First-principles data

CsRbSrSi₄ (space group No. 198) by DFT-r2SCAN => formation energy -0.23 eV per atom
Ta₂VNi₆Ga₃ (space group No. 194) by DFT-r2SCAN => calculated band gap 0.00 eV
LaCu₃O₂(CO₃) (space group No. 54) by r²SCAN+rVV10 => calculated least direct gap 0.90 eV
rock-salt CrTe by DFT-r2SCAN => calculated band gap 0.00 eV [experiment: CrTe (B8_1 (NiAs type), P63/mmc): band gap 0 eV (metallic, no gap)]